Simulation summary

DFT (r2SCAN) run on tetragonal Zn3Mg2Sc [P4/mmm] finished: on-site magnetic moment m_Sc = 0.22 μB
DFT (r2SCAN) run on orthorhombic ZnPtNiCa2 [Imm2] finished: partial DOS of Ca 3d states at EF per eV and Ca atom = 0.32, partial DOS of Ni 3d states at EF per eV and Ni atom = 0.44, partial DOS of Pt 5d states at EF per eV and Pt atom = 0.16, partial DOS of Zn 3d states at EF per eV and Zn atom = 0.011
DFT (r2SCAN) run on monoclinic GaCaLiP2 [C2/m] finished: electron DOS effective mass = 1.2 m0, effective DOS Nc (T = 300 K) = 3.5e+19 per cm³, energy separation to the next conduction band = 0.48 eV, mh* = 0.43 m0, density-of-states mass md* for holes = 1.2 m0, VB effective density of states at room temperature = 3.1e+19 per cm³
DFT (r2SCAN) run on post-perovskite PtCaO3 finished: Pt 5d orbital occupancy per atom = 7.6, normalized first moment of the occupied Pt 5d projected density of states about the VBM = -4.01 eV, O 2p orbital occupancy per atom = 5.0, normalized first moment of the occupied O 2p projected density of states about the VBM = -3.62 eV
DFT (r2SCAN) run on orthorhombic Au3CuCa2 [Fmmm] finished: E_form = -0.6 eV/atom
DFT (r2SCAN) run on Sc3MgCo8 [R3m] finished: net magnetization = 0.8 μB/atom
DFT (r2SCAN) run on Fe5Al4 [I4/mmm] finished: imaginary part of the interband dielectric function at 3 eV = 16, imaginary part of the interband dielectric function at 5 eV = 8.4
r²SCAN+rVV10 run on HgNp2Cl7 [Cmmm] finished: E_form = -2.0 eV/atom